| Formula | Symmetry | Case | Method | Remark | Result |
|---|---|---|---|---|---|
| Zr2Zn3Al3 intermetallic | Pmmm, No. 47 | - | r2SCAN+SOC | - | average DOS within approximately ±0.4 eV of the Fermi level 0.274 states/eV per atom |
| Sc3NiAl3Si2 (scandium nickel aluminum silicide) | P-62m, No. 189 | (10-10) surface plane, d_slab = 5.7 Å | HISS | - | average DOS within approximately ±0.2 eV of the Fermi level 0.317 states/eV per atom |
| MgBeGe2N4 | Ama2, No. 40 | - | vdW-DF2 | - | directionally averaged hole effective mass (harmonic mean) 0.942 m_e |
| Hf2Ni2Ga intermetallic | P4/mbm, No. 127 | (101) surface plane, d_slab = 11.8 Å | r²SCAN | - | mean nearest-neighbor separation 2.509 angstrom; slab thickness d between the centres of the outermost atoms 11.01 angstrom; minimum interatomic distance 2.399 angstrom |
| NiCu8 intermetallic | I4/mmm, No. 139 | - | N12 | - | average DOS within approximately ±0.2 eV of the Fermi level 0.293 states/eV per atom |
| ScIn2CrS6 (scandium indium chromium sulfide) | R3, No. 146 | neutral scandium-on-indium antisite (Sc_In) (site 1 of 2), supercell of 40 atoms | MS-PBEl | - | total magnetization of the cell 11.99 μB; maximum spin magnetic moment on a single atom 2.928 μB |
| CaAl2O4 (calcium aluminum oxide) | P21/m, No. 11 | titanium substitutional on aluminum (Ti_Al) (site 2 of 2), 1 of 16 replaced | r²SCAN | - | substitution energy E_sub 1.36 eV |
| CuSr2O2Cl2 | I4/mmm, No. 139 | neutral chlorine-site vacancy (V_Cl), supercell of 35 atoms | r²SCAN | - | average DOS within approximately ±0.4 eV of the Fermi level 0.096 states/eV per atom |
| BaVS3 (barium vanadium sulfide) | C2221, No. 20 | (110) surface plane, d_slab = 11.4 Å | r²SCAN | doubtful: the result may have an error that comes from the set-up or the analysis | VBM depth below vacuum 3.88 eV |
| SrAuBiSe3 (strontium gold bismuth selenide) | P21/m, No. 11 | (010) surface plane, d_slab = 12.2 Å | r²SCAN | - | CBM depth below vacuum 4.10 eV |
| TlFeBr3 (thallium iron bromide) | Pnma, No. 62 | - | HSE06 | - | formation energy -1.04 eV/atom |
| β-V2O5 | P21/m | Pb substituting for V (4-fold site), 1 in 8 | rVV10 | - | total magnetization of the cell 1 μB; maximum spin magnetic moment on a single atom 0.528 μB |